At the HSE06 level, a neutral missing vanadium atom (Va_V) in magnesium pyrovanadate (Mg2V2O7) (#15) (supercell size: 44 atoms) shows a computed largest energy gap near the Fermi level of 2.670 eV, a computed gap between the highest occupied and lowest unoccupied levels of 2.670 eV, a total magnetization of the cell of 1 μ_B and a maximum spin magnetic moment on a single atom of 0.362 μ_B. At the r2SCAN+rVV10 level, the (11-20) face of magnesium zirconium nitride (MgZr2N) (#160) (8.2 Å thick layer) shows a computed electronic band gap of 0.00 eV. According to r2SCAN, IrRuPt8Ni2Si8 (#6) has a mean density of states in a window of roughly ±0.4 eV centred on EF of 0.398 states/eV per atom and an E_mix (ref. RuPt4NiSi4 and IrPt4NiSi4, both Amm2) of -1.118 meV per atom. At the PBEsol level, the (100) surface of AcZnPO (P4/nmm) (18.3 Å film) shows an E_vac − E_CBM of 3.01 eV. At the optPBE-vdW level, the (10-10) face of uranium cobalt silicide (U2Co3Si) (#194) (13.1 Å thick layer) shows a net magnetization of 0.13 μB per atom. According to HSE06, a neutral missing Na atom (V_Na) (site 1 of 2) in Na2ScSbTe4 (#10) (pure-element reservoirs, 32-atom supercell) (remark: doubtful: it includes the strain energy of another functional's geometry) has an E_f of 2.15 eV. According to r2SCAN, Sc12CuIn3 (P4/mmm) (remark: doubtful: the average over energy may be far from the value at the Fermi level itself, and can even change the other way) has a DOS spin polarization near EF of 45.37 %. According to r2SCAN, As replacing Au (As_Au) in nickel gold telluride (NiAuTe4) (#10) (1 of 4 replaced) has a substitution energy of 0.57 eV. According to LAK, a neutral missing Sc atom (V_Sc) (next to 8 In and 4 Sc) in Sc3In2Al intermetallic (#123) (pure-element reservoirs, 24-atom supercell) (remark: doubtful: it includes the strain energy of another functional's geometry) has an E_f of 0.85 eV. According to HSE06, Pt replacing Co (Pt_Co) in niobium cobalt silicide (Nb2CoSi2) (#12) (1 of 6 replaced) has a mean density of states in a window of roughly ±0.4 eV centred on EF of 0.344 states/eV per atom. According to r2SCAN, Pt replacing Ag (Pt_Ag) (next to 4 Ag and 8 Au) in Au2Ag3 intermetallic (#139) (1 of 15 replaced) has a substitution energy of 0.19 eV. According to HSE12, ordered Si2.5Sn1.5C (#8) has a mean density of states in a window of roughly ±0.4 eV centred on EF of 0.167 states/eV per atom. According to r2SCAN, Lu replacing Sn (Lu_Sn) in kesterite CZTSe (#82) (1 of 4 replaced) has a computed largest energy gap near the Fermi level of 0.372 eV and a computed gap between the highest occupied and lowest unoccupied levels of 0.000 eV. In experiments on undoped Cu2ZnSnSe4 (kesterite, I-4), the band gap is 1.0 eV (approximate value). According to r2SCAN, C replacing P (C_P) in Sr4PSe2 (#11) (1 of 4 replaced) has a mean density of states in a window of roughly ±0.4 eV centred on EF of 0.357 states/eV per atom. At the PBEsol level, As replacing P (As_P) in barium manganese phosphide (BaMnP) (#129) (1 of 8 replaced) shows an a-axis lattice constant of 3.787 Å, a unit-cell edge length c of 10.17 Å, an average of the 4 shortest interatomic distances from the doping site of 2.380 Å and a ΔV_atom/V_atom of 1.004 %. At the PBEsol level, Zr substituting for Ga in zinc-blende GaN (F-43m) (1 in 16) (remark: doubtful) shows a substitution energy of -0.02 eV.